DFT results

surface reaction AlH(CH3)I* → Al(CH3)I* + H* over η2-CuAl(001) (Al/Cu termination, b < c < a setting)
functional: harmonic transition-state theory on rev-vdW-DF2
remark: this method missed its lab check on barriers; no saddle was found on the path
decadic logarithm of the forward rate coefficient in s⁻¹ at 200 °C: 8.1
decadic logarithm of the forward rate coefficient in s⁻¹ at 300 °C: 9.2
decadic logarithm of the forward rate coefficient in s⁻¹ at 400 °C: 10.0
log10 of the reverse rate coefficient in s⁻¹ per surface site at 300 °C, for unit coverages of the reacting species: 11.3
log10 of the reaction probability per gas-surface collision at 300 °C: 0.0

Cu [Fm-3m], adsorbed atomic P on the (111) surface, unreconstructed, with the B step (close-packed, with a triangular microfacet), on the vicinal (332) surface with terraces 11.7 Å wide, one P per 7.6 Å of step, with P at the step, in an fcc hollow, bonded to 1 Cu of the terrace and 2 Cu of the step's edge
functional: DFT (PBEsol)
height relative to the unrelaxed step edge: 1.47 Å
lateral offset from the unrelaxed step edge toward the lower terrace: -0.77 Å
shortest P-Cu interatomic distance: 2.18 Å

AuAl2 [Fm-3m, No. 225], free-standing (110) slab, 0.21 nm thick,, 1 atomic layer
functional: DFT (r2SCAN)
electronic density of states at the Fermi energy, N(E_F): 0.866 states/(eV atom)

OH-covered a-SiO2 with 4.1 OH sites per nm², reaction O-H* + O-B(OEt)2* → (O)2B(OEt)* + EtOH (later ligand exchange; following O-H* + B(OEt)3 → O-B(OEt)2* + EtOH; the grafted B is bonded to one O of the surface), 1.45 nm² cell
functional: r²SCAN+rVV10
remark: one patch of a glass that a learned potential made; charges from the smooth valence density
effective Bader charge at the TS geometry of the B atom taking part in the reaction: 2.41 e